When orthorhombic KMnWF6 (Pmmm) is calculated with r²SCAN+U, the volume is 16.2 Å³ per atom.